Calculated properties

Compound	Symmetry	System	Theory	Electron-phonon resistivity at 300 K [micro-ohm cm]	expt.
AlB2-type scandium diboride	P6/mmm	(10-10) biaxial strain, ε = +1.6%	GGA-PBEsol	8.7	unstrained ScB2 (P6/mmm): resistivity 55 μΩ cm